Calculated properties

r2SCAN+rVV10 run on Co3Cu2 (R-3m), (10-11) facet, d_slab = 6.4 Å (remark: doubtful: it includes the strain energy of another functional's geometry) finished: E_surf = 2.6 J/m²
r2SCAN run on Y8SiTe3Se3 (R-3m), neutral silicon interstitial, 30-atom supercell, elemental reference states finished: formation energy = -2.8 eV
OFR2 run on Zr3RuRh2 (P4/mmm), Pd substituting for Ru, 1 in 4 finished: DOS within ~0.4 eV of EF = 0.858 states/eV per atom
r2SCAN run on HfZr2TiO8 (Imm2), (010) facet, d_slab = 10.1 Å (remark: doubtful: a label or description may not fit the structure that was computed) finished: E_surf = 1.2 J/m²
HSE06 run on Ti2Sn (Cmcm), (001) surface, 8.9 Å film finished: work function φ = 4.2 eV
r2SCAN run on Ti2SnN (P63/mmc), neutral vacant nitrogen site, cell size N_atoms = 32 finished: mean radial displacement of the defect's first coordination shell (positive outward) = 0.035 Å, maximum atomic displacement in the host lattice = 0.036 Å
HSE06 run on CuBiHfS4 (Imma), tantalum incorporated on the hafnium sublattice, sublattice concentration 1/4 finished: energy of substitution = 2.5 eV
PBEsol run on TaRu3B (Pm-3m), neutral vacant boron site, cell size N_atoms = 35 finished: DOS within ~0.4 eV of EF = 0.398 states/eV per atom
r2SCAN+SOC run on Nb4Ir3Rh (Pmmm), neutral vacant iridium site (next to 4 Ir and 8 Nb), cell size N_atoms = 32 finished: DOS within ~0.4 eV of EF = 0.824 states/eV per atom
PBEsol run on TaTi3Mn8Al4 (Pm-3m) finished: ρ = 7.091 g/cm^3, mean NN distance = 2.543 Å, unit cell dimension a = 5.889 Å, Ti–neighbour distance averaged over the 8 closest atoms = 2.545 Å, Ta–neighbour distance averaged over the 8 closest atoms = 2.563 Å
rev-vdW-DF2 run on Pt7Cu (Fm-3m) finished: DOS within ~0.4 eV of EF = 1.171 states/eV per atom
rMS-RPBEl run on RaSr2F6 (I4/mmm), neutral interstitial hydrogen, 36-atom supercell, elemental reference states (remark: doubtful: it includes the strain energy of another functional's geometry) finished: formation energy = 2.6 eV
r2SCAN run on Rb2NbBr2I4 (C2/m) finished: unit cell dimension a = 10.42 Å, length of lattice vector b = 11.78 Å, length of lattice vector c = 7.768 Å
HSE06 run on Ti2Co, (001) film, about 10 Å thick ({100} on the underlying cubic axes), with Nb for the outermost Ti finished: magnetization M = 0.9 Bohr magnetons per atom
vdW-DF-cx run on Ag2CrGaF8 (Cmmm) finished: largest local magnetic moment (spin contribution) = 2.742 Bohr magnetons
optB86b-vdW run on Pt7Al (Fm-3m), Ga substituting for Al, 1 in 4 (remark: doubtful: it includes the strain energy of another functional's geometry) finished: energy of substitution = 0.9 eV